| Crystal | Space group | Case | Functional | a-axis lattice constant [angstrom] | Lattice parameter c [angstrom] | Crystallographic density D_x [g/cm^3] | Average nearest-neighbor distance [angstrom] | Smallest first-neighbour distance of silver [angstrom] | Longest center-to-vertex distance in the Ag coordination polyhedron [angstrom] | experimental value |
|---|---|---|---|---|---|---|---|---|---|---|
| ScAg2 | I4/mmm | +0.5% uniaxial strain along [110] | DFT-PBE | 3.575 | 8.959 | 7.561 | 2.928 | 2.928 | 2.991 | unstrained ScAg2 (MoSi2 type, I4/mmm): a = 3.519, c = 8.992 Å |